Compound; Space group; Functional; ΔHf [eV/atom]
C6H9N3O5S; Cc; r2SCAN+rVV10; -0.3